DFT results

Pb7 S3 Se4(110) surface (space group C2/m, no. 12), 8.3 Å slab by r2SCAN+rVV10 => surface energy 0.5 J/m2
CdZn4Te5 (space group I-4), (100) surface, 14.6 Å film by GGA-PBEsol => ionization energy 5.2 eV